First-principles data

TM run on hafnium boride (HfB12) in Fm-3m, (001) facet, 3.7 Å thick film finished: work function Φ = 5.97 eV
hybrid DFT (HSE06) run on Ag-Cu-Sn compound AgCu2Sn4, film, in (10-11) orientation,, ~7 Å thick, indexed on the ordered crystal's axes, outermost Sn replaced by In finished: work function Φ = 3.94 eV
vdW-DF3-opt1 run on Au-In-Sn compound Au8InSn2 in C2/m, (100) facet, 22.1 Å thick film finished: work function Φ = 4.69 eV
DFT (r2SCAN) run on titanium copper silicide (Ti3Cu4Si2) in P-62m, (10-10) facet, 10.5 Å thick film finished: work function Φ = 3.63 eV
DFT (r2SCAN) run on Ti-Mo-Rh compound Ti3MoRh2 in P4/mmm, (110) facet, 6.6 Å thick film finished: work function Φ = 4.38 eV
DFT (PBEsol) run on BaScZn2 in P4/mmm, (110) surface, 5.0 Å film finished: work function Φ = 2.89 eV
hybrid DFT (HSE06) run on iron cobalt silicide (Fe8Co2Si) in C2/m, (100) facet, 13.7 Å thick film finished: work function Φ = 4.13 eV
hybrid DFT (HSE06) run on yttrium indium selenide (Y5InSe4) in I4/m, (100) facet, 9.2 Å thick film finished: work function Φ = 2.95 eV
hybrid DFT (HSE06) run on ordered NbW0.8Mo0.2 in P4/mmm, (101) facet, 12.6 Å thick film finished: work function Φ = 3.85 eV
hybrid DFT (HSE06) run on VFeGa in I4mm, (110) surface, 6.0 Å film finished: work function Φ = 4.62 eV
HISS run on Ca2Pd6Si in R-3m, (0001) surface, 5.0 Å film finished: work function Φ = 4.33 eV
DFT (r2SCAN) run on Sc2CrC2 in C2/m, (001) surface, 11.0 Å film finished: work function Φ = 3.24 eV
optB88-vdW run on Ti-Mo-Ni compound Ti2MoNi in P4/mmm, (110) facet, 8.7 Å thick film finished: work function Φ = 3.94 eV
HSEsol run on Ba-Ca-Zn compound BaCaZn in P4/nmm, (110) facet, 10.9 Å thick film finished: work function Φ = 2.57 eV
hybrid DFT (HSE06) run on Mg-Sc-Au compound MgScAu2, film, in (110) orientation,, with a thickness of about 9 Å finished: work function Φ = 3.74 eV
DFT (PBEsol) run on Ba-Ca-Zn compound Ba4CaZn, film, in (101) orientation,, ~8 Å thick, indexed on the ordered crystal's axes, outermost Ba replaced by La finished: work function Φ = 2.67 eV